According to TM, HfIrSi2 in #31 has a theoretical VBM–CBM gap of 0.00 eV.
At the PBEsol level, Pb2SiGe3 in #156 shows a theoretical VBM–CBM gap of 0.00 eV.
According to DD-r2SCANH, BaBiAsO6 in P312 has a theoretical VBM–CBM gap of 4.28 eV.
At the PBEsol level, ScAl2N3 in #119 (at 5 GPa) shows a theoretical VBM–CBM gap of 2.35 eV.